Calculated properties

Formula  Space group  Case  Theory  Remark  Result
dangling bond of Ge3≡Ge• type near the Ge(001)/HfO2 interface  -  0.7 Å into the Ge from interface 2, the lower (001) face of Ge against HfO2, total charge 0, reaction: Ge-H → bare Ge + H in a nearby bond  RPBE  one path at one site in one model; not checked against measurements  Ea (forward) 1.50 eV; reverse activation energy 0.41 eV; reaction energy 1.09 eV
(2×2)-O/Ru(0001) (0.25 ML, hcp hollow)  -  Mo atom (bonded to 4 N, and to O and Ru of the surface) of intact adsorbed Mo(NtBu)2(NMe2)2, coverage 0.57 per nm²  r²SCAN on r²SCAN+rVV10 geometries  -  ground-state QTAIM charge of Mo 2.13 e; QTAIM charge of Mo in the presence of the core hole, including the hole's charge 1.67 e; Bader electrons gained by the adsorbate upon core-hole creation (overestimates the charge transfer) 1.11
amorphous In-Ga-Zn-O (In:Ga:Zn = 5:1:6)  -  In atom (bonded to 6 O; to 7 O without the defect; 3.96 Å from the defect) at an O vacancy with one H 2.7 Å away (charge -1; as H on metal; the missing O was bonded to 1 In and 3 Zn; the metals nearest to the vacant site are Zn at 1.6 Å, Zn at 1.8 Å, In at 2.0 Å, Zn at 2.2 Å and Zn at 3.1 Å)  DFT-r2SCAN  such values missed their lab check, which had only other elements; a learned potential made the glass; it may ionize in a larger cell; metals trap two of the electrons, and in HSE06 such forms are almost never as stable as charge +1  C_Q(¹¹⁵In) 211 MHz; ηQ 0.15
monoclinic HfO2  P2_1/c, no. 14  Sn_{Hf}–W_{Hf}, charge -2, spin 1, about C1 symmetry, nucleus: O with 3 Hf at 2.15 to 2.21 Å and 1 W at 2.16 Å, 2.16 Å from the atom with the most spin  DFT-HSE06  -  ¹⁷O isotropic hyperfine coupling constant -0.89 MHz; ¹⁷O dipolar hyperfine coupling T (A∥ = a_iso + 2T) -2.00 MHz; CQ(¹⁷O) -1.60 MHz; quadrupolar asymmetry parameter ηQ 0.23; net unpaired spin inside the atomic Voronoi polyhedron 0.061 electrons; p contribution to the site's PAW-sphere spin magnetisation 0.015 electrons
β-Ga2O3  C2/m, no. 12  Nb_{Ga} center, octahedral Ga site, charge +1, 1 unpaired electron, no free-carrier scattering, 1e20 defects/cm³, averaged over directions  r²SCAN + T-matrix and Boltzmann transport  this method missed its lab check on dopants that give free carriers; the defect's scattering is probably a little low; leaves out scattering by the defect's spin or reorientation; probably a little high, from the phonon mesh  lattice thermal conductivity reduction at room temperature 9.2 %; 300 K thermal resistivity rise due to defects 5.4 m K/kW
Si0.5Ge0.5(100) with each dimer bearing OH at its Si end and H at its Ge end, on alternating sides from dimer to dimer along the row  -  band of the skeletal bend at Hf bonded to three N and O (mixed with the torsion of CH3 bonded to N; skeletal bend at N bonded to two C and Hf; one mode per cell) at the reacting site after the step O-H* + Hf(NMe2)4 → O-Hf(NMe2)3* + HNMe2, 1.2 nm² cell  r²SCAN+rVV10  one random arrangement of the alloy; the product may have lower forms  band position (harmonic approximation) 312 cm⁻¹; harmonic freq. (deuterated, H → D) 274 cm⁻¹
Hf on Si's site near the interface of SiO2 on Si0.75Ge0.25(001) strained to Si  -  1.4 Å into the amorphous SiO2 from interface 1, at a site bonded to 4 O, Fermi level at the VBM of Si0.75Ge0.25, against hcp Hf and Si  DFT-r2SCAN  one site in one model; not checked against measurements  defect formation energy in charge state 0 -1.23 eV
Cu substituting for Ti at the Σ13 (510)[001] symmetric tilt grain boundary in rock-salt TiN  -  substituting for Ti 1.0 Å from the boundary plane, one solute atom per 0.91 nm²  DFT-r2SCAN  not checked against measurements  E_seg relative to a substitutional site in bulk TiN (negative if bound) -0.73 eV
oxygen interstitial close to the amorphous HfO2/amorphous InGaZnO4 interface  -  4.5 Å into the amorphous InGaZnO4 from interface 2, bonded to 2 O at charge +2, bonded to 1 In + 2 Zn at charge -2  DFT-HSE06  one site in one model; the defect moves or rebonds away from this site; not converged with the cell's size; its depth differs with its charge; this method missed its lab check  effective electron correlation energy, U_eff, of the defect in charge state -1 -0.12 eV
CH3OH* → CH2OH* + H* on EtCp-precovered Rh(211) (1.7 EtCp/nm²)  -  1.78 nm² cell  rev-vdW-DF2  this method missed its lab check on clean surfaces' barriers  intrinsic activation energy of the surface step, from the adsorbed reactant 0.54 eV; reverse reaction barrier with respect to separately adsorbed products 0.82 eV
a 3-atom Bi cluster on bare RuAl(110)  -  lowest form found, unreacted with the surface  RPBE  the same calculation in r2SCAN+rVV10 missed its lab check  energy gain per atom on clustering of isolated adatoms (positive if clustering is favorable) 0.03 eV; dissociation energy for loss of one atom as an isolated adatom 0.04 eV; per-atom atomisation energy of the adsorbed cluster into gas-phase atoms, leaving the clean slab 3.25 eV
O vacancy with added 2 H near the interface of nitrided SiO2 on the polar faces of 4H-SiC  -  0.6 Å into the amorphous SiO2 from interface 2, the C face, (000-1), of 4H-SiC against nitrided SiO2  DFT-r2SCAN  one site in one model; its depth differs with its charge; this method missed its lab check  d(Si-H), q = 0 1.470 Å; Si-H stretch harmonic vibrational frequency in the 0 charge state 2282 cm⁻¹; anharmonic Si–H stretching frequency, charge state 0 2215 cm⁻¹; harmonic Si-D stretch wavenumber at charge state 0 1642 cm⁻¹; anharmonic ν(Si-D), q = 0 1607 cm⁻¹
amorphous In-Zn-O with In:Zn = 1:2  -  In atom (with a share of the trapped electrons; neighbours O at 2.06, 2.18 and 2.23 Å; nearest metal Zn at 2.64 Å; 1.6 Å from the defect) at an O vacancy with one H 4.2 Å away (charge -1; as H on metal; the missing O was bonded to 2 In and 2 Zn; the metals nearest to the vacant site are In at 1.6 Å, Zn at 2.0 Å, Zn at 2.5 Å, In at 3.1 Å and Zn at 3.3 Å)  LAK on r²SCAN geometries  such values missed their lab check, which had only other elements; a learned potential made the glass; it may ionize in a larger cell; metals trap two of the electrons, and in HSE06 such forms are almost never as stable as charge +1  C_Q(¹¹⁵In) 346 MHz; ηQ 0.71
F_O in amorphous Ga-Zn oxide (Ga:Zn = 1:5)  -  at an O site originally bonded to Zn at 1.93 Å, Zn at 1.95 Å, Zn at 1.95 Å, Zn at 2.02 Å  DFT-r2SCAN  a learned potential made the glass; not checked against measurements; one site in one model  Fermi level, counted upwards from the conduction band minimum, at which the ion takes two electrons and parts into a neutral O vacancy and a distant ion (charge +1) 0.16 eV
gaseous PbMe4  -  name: tetramethyllead  binary-encounter-Bethe (BEB) theory on G0W0 levels//ωB97X-D3(BJ)  not checked against measurements; too low, as an outer core shell is left out  total EI cross section (70 eV) 17.8 Å²; total EI cross section (100 eV) 16.9 Å²; total EI cross section (200 eV) 12.9 Å²; total EI cross section (500 eV) 7.31 Å²; total EI cross section (1000 eV) 4.37 Å²
the transition state in the aqueous cleavage of the Y-O bond of Y(OH)F(H2O)-OY(OH)2(H2O) (a cluster model of Y2O3) by OH⁻  -  3 further explicit waters, etchant at 1 mol/L, hydrolysis; at this point: Y-O breaks  B3LYP-D4/C-PCM  -  imag. freq. (abs. value) 56 cm⁻¹
amorphous In-Ga-Zn oxide (In:Ga:Zn = 3:1:1)  -  O atom (neighbours In at 2.09 Å (which has 6 O), In at 2.21 Å (5 O), In at 2.22 Å (6 O), Zn at 2.37 Å (5 O); 2.62 Å from the defect) at an O vacancy with one H 2.2 Å away (charge -1; as H on metal; the missing O was bonded to 2 In and 1 Zn; the metals nearest to the vacant site are In at 1.6 Å, Zn at 1.7 Å, In at 2.4 Å, Ga at 3.3 Å and In at 3.5 Å)  DFT-r2SCAN  not checked against measurements; a learned potential made the glass; it may ionize in a larger cell; metals trap two of the electrons, and in HSE06 such forms are almost never as stable as charge +1; without the cell's charged background, about 0.2 eV higher per unit of positive charge; with the core hole its sign may differ  initial-state contribution to the O 1s binding energy shift from the average over O atoms in the defect-free film -0.37 eV; O 1s binding energy shift in the initial-state approximation, relative to the same atom without the defect -0.34 eV
amorphous SiO2 surface with 4.1 OH groups per nm²  -  band of the Si-O stretch of OH bonded to Si (mixed with the motion of the slab's own bonds; 4 modes per cell) at the reacting site before the step O-H* + SiMe3(NC4H8) → O-SiMe2(NC4H8)* + CH4, 1.5 nm² cell  DFT-PBEsol  one small patch, and a learned potential made the glass  mean bond length ⟨r⟩ of the stretching bonds 1.628 Å
hydroxylated anatase TiO2(001), with 4.7 terminal OH per nm²  -  reaction O-H* + Si2Cl6 → O-Si(SiCl3)Cl2* + HCl (first ligand exchange; SiCl3 = trichlorosilyl), 1.28 nm² cell  rev-vdW-DF2//r²SCAN+rVV10  r2SCAN+rVV10 missed its lab check on barriers; other bonds change too; the path ends above the lowest product, and the step's own rise may be far lower; the saddle may be that of another motion  overall activation energy, largest rise from any state to a later one, with desorption included 0.46 eV
Ni2Al3  P-3m1, no. 164  freestanding (10-10) thin film (t = 0.76 nm), 7 atomic layers, both faces Al-terminated  PBEsol on rescaled r²SCAN geometries  not checked against measurements  per-atom excess energy E_exc vs. bulk (0 K, extra atoms vs. Al metal) 0.360 eV per atom; excess energy per unit nominal surface area at 0 K with metallic aluminum as the reference for surplus atoms 1.63 J m-2
SnF4(001)  -  reaction Sn(CH3COO)4* → Sn vacancy + Sn(CH3COO)4(g) at a top Sn atom (originally bonded to 6 F), 1.65 nm² cell  HSE06-D3(BJ)//r²SCAN+rVV10  not checked against measurements  energy required for desorption of the etch product 3.89 eV
isolated slab with 6 metal-atom layers built from bulk P21/c ZrO2 in the (-111) orientation  -  with 2 H2O taken up on each face, doped with 1 Al for Zr and 1 interstitial H per 44 Å² cell, dopants in the second cation layer  r²SCAN+rVV10  not checked against measurements; sensitive to the arrangement of H  Δ(E_vac,near − E_vac,far) on doping (faces near to and far from the dopants) -0.11 eV
amorphous InGaZnO4  -  reaction Ga-O + H2O → Ga-OH + H-O of one molecule with one Ga-O bond, at one 1.87 Å bond picked as typical, with the attacked Ga bonded to 5 O, and the leaving O to 1 Ga, 2 Zn and 1 In at angles of 103°, 106° and 131° to the bond  PBE0-D3(BJ) on r²SCAN+rVV10 geometries  barely checked against measurements; a learned potential made the glass; other bonds change too; probably about 0.2 eV too low, to judge by coupled cluster on molecules; the search is unsure in glasses with a metal; includes the molecule's move from another atom, where it may react more easily; the attacked bond doesn't fully break  barrier to reaction from the molecule's energetically most favourable state beside the bond 1.14 eV
α-quartz GeO2  -  Y_{Ge}–H_{i}, charge +1, spin 1/2, about C1 symmetry, nucleus: O with 1 Ge at 1.70 Å and 1 Y at 2.06 Å, 3.0 Å from the atom with the most spin  r²SCAN on HSE06 geometries  a lower, rearranged state exists  CQ(¹⁷O) -5.59 MHz; net unpaired spin inside the atomic Voronoi polyhedron 0.036 electrons
simulation model 2 of a non-crystalline SiO2 layer over non-crystalline InGaZnO4  -  In atom (bonded to 6 O at 2.01 to 2.48 Å; 1.6 Å from the defect's centre; 2.5 Å into the amorphous InGaZnO4 from the interface) at a Ga vacancy with added H (charge 0; 1.3 Å into the amorphous InGaZnO4 from the interface) in a stack  PBEsol ΔSCF on HSE06 geometries  atoms' shifts narrowly missed their lab check; one small model of the interface; includes a wider rearrangement of the stack; atoms move off their sites  ΔBE(In 3d) vs. the interior mean of defect-free amorphous InGaZnO4 0.23 eV; initial-state (IS) core-level shift ΔEIS of In 3d, with the mean binding energy inside the defect-free amorphous InGaZnO4 taken as zero 0.19 eV; final-state shift ΔEFS(In 3d) vs. the mean line inside a-InGaZnO4 without the defect 0.04 eV
layered hexagonal (held flat) GaN with Sr on 4.17% of the cation sites and Ge on 4.17% of the cation sites  -  stress-free, one quasi-random Ga44Sr2Ge2N48 cell  r²SCAN+rVV10  -  mean net Bader charge of Ga 1.69 e; mean net Bader charge of Sr 1.41 e; mean net Bader charge of Ge 2.09 e; mean net Bader charge of N -1.70 e
amorphous In-Ga oxide (In:Ga = 1:2)  -  Ga atom (bonded to 4 O; 2.90 Å from the defect) at an O vacancy (charge +2; the missing O was bonded to 1 In and 2 Ga; nearest metals Ga at 2.0 Å, Ga at 2.3 Å, In at 2.5 Å, Ga at 2.9 Å and Ga at 3.1 Å)  DFT-r2SCAN  not checked against measurements; a learned potential made the glass; without the cell's charged background, about 0.2 eV higher per unit of positive charge; with the core hole its sign may differ  initial-state contribution to the Ga 1s binding energy shift from the average over Ga atoms in the defect-free film 0.40 eV; Ga 1s binding energy shift in the initial-state approximation, relative to the same atom without the defect 0.13 eV
SnO2(110) (rutile, clean surface)  -  F atom (in F5Mo; bonded to Mo, and to Sn of the surface) of reacted MoF6 (split into F5Mo (on O and Sn) and F (on Sn)), coverage 0.78 per nm²  PBEsol ΔSCF on r²SCAN+rVV10 geometries  not checked against measurements; other products may be lower; less sure, as electrons probably drifted into a level that the hole pulls down  EB(F 1s) − EB(F 1s, F bonded to Mo in MoF6 gas) -1.33 eV
amorphous In-Ga-Zn-O (In:Ga:Zn = 2:3:1)  -  In atom (neighbours O at 2.09, 2.13, 2.16 and 2.45 Å; H at 1.74 Å; nearest metal Zn at 3.29 Å; 1.74 Å from the defect) at interstitial H (charge -1; as H on metal; nearest metals In at 1.7 Å, Zn at 2.7 Å, Zn at 2.9 Å, Ga at 3.3 Å and Ga at 3.8 Å)  HSE06 on r²SCAN geometries  such values missed their lab check, which had only other elements; a learned potential made the glass; usually not the lowest form at this charge; includes a lasting rearrangement of the glass  C_Q(¹¹⁵In) -408 MHz; ηQ 0.18
short-circuited TiN(111)/wz-Al0.67Sc0.33N(0001)/TiN(111) heterostructure with each electrode terminated by its Ti plane  -  8 cation planes thick, ordered alloy with zigzag chains of the rarer cation, rock-salt TiN strained to fit the film, abrupt single-domain model, with Nb in place of the metal of the electrode's first plane at its top interface, polarized toward the top interface, at the interface that the polarization points away from  r²SCAN+rVV10  not checked against measurements; the electrode is strained by up to 5.6%  surface density of contacts between the film's N and the electrode's Ti 25.3 per nm²; minimum N(film)–Ti(electrode) interatomic distance d_min 2.22 Å; average N–Ti contact length (N in the film, Ti in the electrode) 2.29 Å; surface density of contacts between the film's Al and the electrode's Ti 14.5 per nm²; minimum Al(film)–Ti(electrode) interatomic distance d_min 2.62 Å; average Al–Ti contact length (Al in the film, Ti in the electrode) 2.86 Å
ScAl7N8  Cm  vanadium (V, which isn't a vacancy) on Sc's site, an ordered alloy  DD-RSH-CAM  this method missed its lab check on levels  300 K emission peak width (FWHM) for capture of a CBM electron by the +1 charge state 0.72 eV
clean GaN(10-10), with one Si atom in the nearest like top site that isn't bonded to the site  -  reaction NH3(g) → NH2* + H* (dissociative adsorption; NH2 goes to the Ga atom and H to the N atom) at two bonded surface atoms (bare Ga and bare N), 1.32 nm² cell  rev-vdW-DF2//r²SCAN+rVV10  r2SCAN+rVV10 missed its lab check on barriers; the adsorbed state is at another site  activation barrier relative to the adsorbed state 1.15 eV